Computed values

Calculations on the reaction Si2Cl6(g) + H* → SiCl3* + SiHCl3(g) (exchange with a surface group; the two bonds swap partners) at a surface Ge atom next to Si on H-terminated Si(001)-(2×1) (2.36 nm² cell) with transition-state theory on r²SCAN+rVV10 (remark: not checked against measurements; a lower path may exist) yield a log10 of the pseudo-first-order rate constant (s⁻¹) for reaction of a free site with the gas at 1 Torr and 400 °C of -13.3, a log10 of the pseudo-first-order rate constant (s⁻¹) for reaction of a free site with the gas at 1 Torr and 600 °C of -9.9, a log10 of the pseudo-first-order rate constant (s⁻¹) for reaction of a free site with the gas at 1 Torr and 800 °C of -7.8, a log10 of the pseudo-first-order rate constant (s⁻¹) for reaction of a free site with the gas at 1 Torr and 1000 °C of -6.3, a base-10 logarithm of the forward reaction rate constant (s⁻¹) from the adsorbed complex at 400 °C of -4.0 and a base-10 logarithm of the forward reaction rate constant (s⁻¹) from the adsorbed complex at 600 °C of 0.0.
With RPBE-D3//r²SCAN+rVV10, we obtain for atomic O adsorbed on bare tetragonal SrTiO3(001), SrO-ended (coverage 0.83 per nm²) (remark: not checked against measurements; the real surface's reconstruction is left out) an adsorbate binding energy E_b (more negative = stronger binding) of -3.02 eV and an energy of adsorption from half an isolated O2 molecule of -0.12 eV.
Calculations on AlCu3 (space group Pmmn) (0.2 at.% excess Al, with the a axis shorter than b) with r²SCAN + transition-state theory with r²SCAN vibrations (remark: this method missed its lab check on diffusion in compounds; leaves out a mechanism that could be faster; a lower path may exist) yield an Arrhenius activation energy of the c-axis mass-transport diffusion coefficient of complete formula units (not a tracer coefficient) at 300 °C of 1.80 eV, a common logarithm of the c-axis net-transport diffusivity (not the tracer value) of whole formula units in cm²/s at 100 °C of -28.1, a common logarithm of the c-axis net-transport diffusivity (not the tracer value) of whole formula units in cm²/s at 300 °C of -19.6, a common logarithm of the c-axis net-transport diffusivity (not the tracer value) of whole formula units in cm²/s at 400 °C of -17.2, a pre-exponential factor of the net-transport (non-tracer) diffusion coefficient of whole formula units along the c axis of 0.0002 cm²/s and a ΔV* of the net-transport diffusivity of whole formula units (not tracer), along c of 0.84 atomic volumes.
Calculations on MoO2Br2 + CH3OH → MoO2(CH3O)Br + HBr (gas-phase protonolysis) with transition-state theory with Eckart tunneling on CCSD(T)//ωB97X-D3(BJ) (remark: the same calculation in ωB97M-V missed its lab check on rates; its basis overbinds saddles with such heavy atoms, so the barrier is probably too low) yield a common logarithm of the high-pressure limiting rate coefficient in cm³ molecule⁻¹ s⁻¹ at 100 °C of -19.0, a common logarithm of the high-pressure limiting rate coefficient in cm³ molecule⁻¹ s⁻¹ at 200 °C of -18.0, a common logarithm of the high-pressure limiting rate coefficient in cm³ molecule⁻¹ s⁻¹ at 300 °C of -17.3 and a common logarithm of the high-pressure limiting rate coefficient in cm³ molecule⁻¹ s⁻¹ at 400 °C of -16.8.
Calculations on an O atom (bonded to 3 In and 1 Zn; 3.62 Å from the defect) at an O vacancy holding one H (charge -1; as H on metal; the missing O was bonded to 3 In; nearest metals In at 1.5 Å, In at 2.1 Å, In at 2.4 Å, Zn at 2.4 Å and In at 3.6 Å) in amorphous InZnO_x (In/Zn = 2/1) with r2SCAN (remark: such values missed their lab check; a learned potential made the glass; it may ionize in a larger cell; metals trap two of the electrons, and in HSE06 such forms are almost never as stable as charge +1; includes a lasting rearrangement of the glass) yield an electric quadrupole coupling constant C_Q of the O-17 nucleus of 2.88 MHz and an EFG asymmetry parameter η of 0.66.
Calculations on the CoH(acac) + AlH2(acac) product channel of the gas-phase Co(acac)2 + AlH3 reaction (acac: acetylacetonate) with transition-state theory with Eckart tunneling on r²SCAN-D4//ωB97X-D3(BJ) (remark: not checked against measurements; in ωB97M-V at 300 °C it's limited by collisions, so only an upper bound; one step's saddle wasn't found in DFT; overstated, as the saddle lies below the reactants) yield a common logarithm of the high-pressure limiting rate coefficient in cm³ molecule⁻¹ s⁻¹ at 100 °C of -9.4, a common logarithm of the high-pressure limiting rate coefficient in cm³ molecule⁻¹ s⁻¹ at 200 °C of -9.3, a common logarithm of the high-pressure limiting rate coefficient in cm³ molecule⁻¹ s⁻¹ at 300 °C of -9.3 and a common logarithm of the high-pressure limiting rate coefficient in cm³ molecule⁻¹ s⁻¹ at 400 °C of -9.2.
With r²SCAN+rVV10, we obtain for the reaction Ru(EtCp)2 → C14H17Ru* + H* (by C-H scission; Ru(EtCp)2 = bis(ethylcyclopentadienyl)ruthenium) at a full inhibitor layer of methoxytrimethylsilane (bound by SiMe3(OMe) → SiC4H11O* + ½ H2; 2.5 per nm²), less one molecule per cell, on pristine Ru(0001) (1.57 nm² cell) (remark: not checked against measurements) a reaction energy before product desorption, relative to the separated reactants of -1.02 eV.
With rev-vdW-DF2, we obtain for Ni(dmap)2 adsorbed on Ni-terminated δ-Ni2Si(100) (axes b < a < c) (dmap: 1-dimethylamino-2-propoxide) (remark: this method missed its lab check on binding energies) a harmonic Gibbs free energy of adsorption at 10 Pa and 200 °C of -1.17 eV, a harmonic Gibbs free energy of adsorption at 10 Pa and 300 °C of -0.87 eV and a harmonic Gibbs free energy of adsorption at 10 Pa and 400 °C of -0.58 eV.
With harmonic transition-state theory on r²SCAN+rVV10//rev-vdW-DF2, we obtain for the reaction SiCl(CH3)2* → SiClCH3* + CH3* on Ir(111) (remark: the same calculation in rev-vdW-DF2 missed its lab check on barriers) a log10 of the rate constant of the forward reaction in s⁻¹ at 200 °C of 7.8, a log10 of the rate constant of the forward reaction in s⁻¹ at 300 °C of 8.6, a log10 of the rate constant of the forward reaction in s⁻¹ at 400 °C of 9.1 and a log10 k_b (s⁻¹ per site, unit coverages) at 300 °C of 4.6.
With HSE06, we obtain for a substitutional boron impurity complexed with carbon in an interstitial position in diamond cubic silicon (charge 0, spin 1/2, about C2v symmetry, nucleus: B with 1 C at 1.47 Å and 2 Si at 2.04 Å, part of the defect, 1.47 Å from the atom with the most spin) (remark: in a test radical the isotropic part was over 25% off the all-electron value) a ¹¹B Fermi contact term A_iso of -30.0 MHz and a dipolar hyperfine coupling T of ¹¹B (A∥ = a_iso + 2T) of -1.75 MHz.
Calculations on the gas-phase dissociative ionization e⁻ + GaClI → GaI + Cl⁺ + 2 e⁻ with PBE0-D3(BJ)//ωB97X-D3(BJ) (remark: not checked against measurements) yield a reaction threshold energy from thermochemistry at 0 K of 15.25 eV.
With HSE06 ΔSCF on r²SCAN geometries, we obtain for an O atom (neighbours Ga at 1.81 Å (which has 5 O), In at 2.06 Å (5 O), In at 2.10 Å (5 O); 2.47 Å from the defect) at interstitial H (charge -1; as H on metal; nearest metals Ga at 1.7 Å, In at 2.0 Å, Ga at 3.3 Å, In at 3.3 Å and In at 3.4 Å) in amorphous In-Ga oxide (In:Ga = 1:1) (remark: not checked against measurements; a learned potential made the glass; usually not the lowest form at this charge; without the cell's charged background, about 0.2 eV higher per unit of positive charge) an O 1s core-level shift (CLS) from the mean O binding energy in the pristine film of -0.71 eV.
Calculations on single Mn atom on freestanding pristine monolayer 1T-HfS2 (at the transition state for passing through) with r²SCAN+rVV10 yield an out-of-plane distance from the center plane of the sheet of 0.00 Å, an atoms-in-molecules (AIM) charge on Mn of 0.72 e, a Mn magnetic moment (Hirshfeld) of 3.49 Bohr magnetons, a total magnetic moment of 3 Bohr magnetons, a shortest Mn–S interatomic distance of 2.31 Å and a shortest Mn–Hf interatomic distance of 2.54 Å.
Calculations on the gas-phase reaction SiH2Br2 + H2O → SiH2Br(OH) + HBr with PBE0-D3(BJ) yield a magnitude of the imaginary frequency at the transition state of 162 1/cm, a breaking O-H bond length in the transition state of 1.075 Å, a breaking Si-Br bond length in the transition state of 2.787 Å, a R_TS(Br-H) for bond formation of 1.867 Å and a R_TS(Si-O) for bond formation of 1.774 Å.
With binary-encounter-Bethe (BEB) theory on Hartree-Fock orbitals with an ωB97M-V threshold, we obtain for gaseous TaH2F2 (name: difluorodihydridotantalum) (remark: not checked against measurements; Hartree-Fock's electronic state may differ from DFT's) a total electron impact ionisation cross-section at 70 eV of 6.75 Å², a total electron impact ionisation cross-section at 100 eV of 6.84 Å², a total electron impact ionisation cross-section at 200 eV of 5.84 Å², a total electron impact ionisation cross-section at 500 eV of 3.68 Å² and a total electron impact ionisation cross-section at 1000 eV of 2.30 Å².
With HSE06 (partly with r²SCAN force constants) + T-matrix and Boltzmann transport, we obtain for a substitutional tungsten impurity at the zinc site in indium gallium zinc oxide (ZnInGaO4) (space group R3m) (ordered model, charge +4, no free-carrier scattering, 1e20 defects/cm³, averaged over directions) (remark: the same calculation in r2SCAN missed its lab check on dopants that give free carriers; the defect's scattering is probably a little low; the real, disordered material conducts heat much less well) a lattice thermal conductivity at 300 K with defect scattering from force-constant changes only of 17.1 W/m·K.